Crystal  Case  Theory  Remark  Result
clean (0001) surface of ruthenium  reaction toluidine → C7H8N* + H* (by C-H scission; toluidine = p-toluidine), 1.01 nm² cell, gas at 10 Pa  transition-state theory on rev-vdW-DF2//r²SCAN+rVV10  this method missed its lab check on sticking probabilities  Arrhenius activation energy for reaction from the adsorbed state (250 °C) 0.67 eV; base-10 logarithm of the unimolecular rate constant from the adsorbed state in s⁻¹ at 250 °C 6.8; log10 kr (reverse reaction, kr in s⁻¹) at 250 °C 6.5; log10 γ (γ = reaction probability per collision) at 250 °C 0.0
α-cristobalite SiO2(101) with 4.9 single silanols per nm²  reaction O-SiMe2(NMe2)* + H → O-SiMe(NMe2)* + CH4 (ligand's removal by a hydrogen atom; following O-H* + SiMe2(NMe2)2 → O-SiMe2(NMe2)* + HNMe2; the grafted Si is bonded to one O of the surface), 1.63 nm² cell  r²SCAN+rVV10  -  Bader charge of reacting Si (TS) 2.63 e; Bader charge of reacting C (TS) -0.36 e; Bader charge of reacting H (TS) -0.09 e